polar orthorhombic (Pca21) ZrO2 with Gd on 3.12% of the cation sites and Nb on 3.12% of the cation sites, stress-free, one quasi-random Zr30GdNbO64 cell
functional: DFT (r2SCAN)
remark: not checked against measurements; 4f levels left out
computed electronic band gap (counting any defect levels): 3.58 eV

bilayer HfSe2 stacked AbC AcB with one layer rotated in plane by 180°, at -4% biaxial strain, sites lettered from the bottom, anions in capitals
functional: rev-vdW-DF2 with spin-orbit coupling
remark: not checked against measurements; rough, as the gap is nearly or fully closed; a negative gap means that bands overlap
computed electronic band gap: -0.33 eV

anatase-type TiO2 with Ti-site co-doping by 2 Al and 1 Mo per 8 formula units, lowest arrangement found, stress-free, space group Cm
functional: DD-PBE0 on r²SCAN+rVV10 geometries
remark: not checked against measurements
computed electronic band gap: 3.50 eV

(111)-oriented rock-salt SrO/BaO superlattice, 2 and 1 cation planes in turn, stress-free, space group P-3m1
functional: DD-PBE0 on r²SCAN+rVV10 geometries
remark: not checked against measurements
computed electronic band gap: 4.86 eV

a stack of α-In2Se3-type Ga2Se3 (fourfold side up), α-In2Se3-type Ga2Se3 (fourfold side down) and α-In2Se3-type Ga2Se3 (fourfold side up) (bottom to top) in AcBbA BcCaB CbAaC stacking, sites lettered from the bottom, anions in capitals
functional: optB86b-vdW
remark: not checked against measurements
computed electronic band gap: 0.65 eV

polar orthorhombic HfO2 (space group 29) with a cation-site Ti fraction of 6.25%, (111) film at 0% biaxial strain, one quasi-random Hf30Ti2O64 cell, uniform polarization reversal with the polar and spacer layers swapping roles
functional: HSE06 on r²SCAN+rVV10 geometries
computed electronic band gap (at the transition state): 5.15 eV

polar o-phase (Pca21) HfO2 containing uncompensated O vacancies at a site concentration of 1.56%, stress-free, Hf32O63 cell
functional: hybrid DFT (HSE06)
remark: not checked against measurements
computed electronic band gap (counting any defect levels): 2.72 eV

La-doped AlN in the planar-constrained layered hexagonal phase (16.7% cation substitution, dopants sequentially filling neighboring (0001) planes), stress-free, Al40La8N48 cell
functional: HSE06 on r²SCAN+rVV10 geometries
remark: this method missed its lab check
computed electronic band gap (counting any defect levels): 1.65 eV

Y-doped wurtzite Al0.67Sc0.33N with Y on 16.7% of cation sites, (0001) film at -1% biaxial strain, one quasi-random Al24Sc16Y8N48 cell
functional: r²SCAN+rVV10
remark: the same calculation in HSE06 missed its lab check
computed electronic band gap (counting any defect levels): 3.19 eV

Er-substituted polar orthorhombic HfO2 with Er on 12.5% of cation sites and 3.12% of the O sites vacant to compensate it, stress-free, one quasi-random Hf28Er4O62 cell, uniform polarization reversal with oxygen crossing the cation planes, through Pbcm
functional: HSE06 on r²SCAN+rVV10 geometries
remark: 4f levels left out
computed electronic band gap (at the transition state): 4.89 eV

Al/Ta co-doped tetragonal HfO2 (P42/nmc) with 12.5% Al and 12.5% Ta on the cation sites, stress-free, one quasi-random Hf24Al4Ta4O64 cell
functional: DFT (LDA)
remark: not checked against measurements; the tetragonal cell is distorted, and is tetragonal only on average
computed electronic band gap (counting any defect levels): 3.62 eV

t-ZrO2 (space group P42/nmc) co-doped with 6.25% Gd and 6.25% Sc on cation sites plus 3.12% compensating V_O per O site, stress-free, one quasi-random Zr28Gd2Sc2O62 cell
functional: HSE06 on r²SCAN+rVV10 geometries
remark: not checked against measurements; 4f levels left out
computed electronic band gap (counting any defect levels): 5.56 eV

AlN in the zinc blende structure with calcium occupying 18.8% of the cation sites and compensating vacancies at 6.25% of the nitrogen sites, stress-free, one quasi-random Al39Ca9N45 cell
functional: DFT (r2SCAN)
remark: the same calculation in HSE06 missed its lab check
computed electronic band gap (counting any defect levels): 1.55 eV

tetragonal (P42/nmc) HfO2 with Fe on 18.8% of the cation sites and compensating vacancies on 4.69% of the O sites, stress-free, one quasi-random Hf26Fe6O61 cell
functional: DFT (LDA)
remark: not checked against measurements; the tetragonal cell is distorted, and is tetragonal only on average
computed electronic band gap (counting any defect levels): 0.24 eV

tetragonal (P42/nmc) Hf0.5Zr0.5O2 with Ti on 6.25% of the cation sites, clamped to the polar phase's (111) plane at +1% biaxial strain, in its own lowest orientation, one quasi-random Hf15Zr15Ti2O64 cell
functional: HSE06 on r²SCAN+rVV10 geometries
remark: not checked against measurements
computed electronic band gap (counting any defect levels): 5.10 eV

polar orthorhombic (Pca21) HfO2, (011) film at -1% biaxial strain, lowest unconstrained path found for polarization reversal in 32 formula units
functional: HSE06 on r²SCAN+rVV10 geometries
computed electronic band gap (at the transition state): 6.22 eV

monoclinic (P21/c) Hf0.5Zr0.5O2, clamped to the polar phase's (001) plane at +3% biaxial strain, in its own lowest orientation, one quasi-random Hf16Zr16O64 cell
functional: r²SCAN+rVV10
remark: not checked against measurements
computed electronic band gap: 4.29 eV

Er-doped tetragonal (P42/nmc) ZrO2 with Er on 6.25% of cation sites and compensating vacancies on 1.56% of O sites, clamped to the polar phase's (111) plane at -2% biaxial strain, in its own lowest orientation, one quasi-random Zr30Er2O63 cell
functional: DFT (r2SCAN)
remark: not checked against measurements; the tetragonal cell is distorted, and is tetragonal only on average; 4f levels left out
computed electronic band gap (counting any defect levels): 4.56 eV

wz-AlN:Ca,Ta with 16.7% Ca and 8.33% Ta as percentages of all cation sites, stress-free, one quasi-random Al36Ca8Ta4N48 cell, lowest unconstrained path found for polarization reversal in 48 formula units
functional: HSE06 on r²SCAN+rVV10 geometries
computed electronic band gap (at the transition state): 3.11 eV

Zn-substituted polar orthorhombic ZrO2 with Zn on 3.12% of cation sites and 1.56% of the O sites vacant to compensate it, stress-free, one quasi-random Zr31ZnO63 cell, uniform polarization reversal with the polar and spacer layers swapping roles
functional: HSE06 on r²SCAN+rVV10 geometries
computed electronic band gap (at the transition state): 5.29 eV

La/Nb co-substituted ZrO2 (monoclinic, P21/c) with cation fractions of 3.12% and 3.12%, respectively, stress-free, one quasi-random Zr30LaNbO64 cell
functional: hybrid DFT (HSE06)
remark: not checked against measurements
computed electronic band gap (counting any defect levels): 4.62 eV

wz-Al0.75Sc0.25N:Ca,Zr with 2.08% Ca and 2.08% Zr as percentages of all cation sites, stress-free, one quasi-random Al34Sc12ZrCaN48 cell
functional: hybrid DFT (HSE06)
remark: this method missed its lab check
computed electronic band gap (counting any defect levels): 4.70 eV

antipolar orthorhombic (Pbca) HfO2 with Al on 6.25% of the cation sites, Ti on 3.12% of the cation sites and compensating vacancies on 1.56% of the O sites, stress-free, one quasi-random Hf29Al2TiO63 cell
functional: HSE06 on r²SCAN+rVV10 geometries
remark: not checked against measurements
computed electronic band gap (counting any defect levels): 4.68 eV

polar orthorhombic (Pca21) ZrO2 with Gd on 6.25% of the cation sites and compensating vacancies on 1.56% of the O sites, (001) film at 0% biaxial strain, one quasi-random Zr30Gd2O63 cell, lowest unconstrained path found for polarization reversal in 32 formula units
functional: HSE06 on r²SCAN+rVV10 geometries
remark: 4f levels left out
computed electronic band gap (at the transition state): 5.47 eV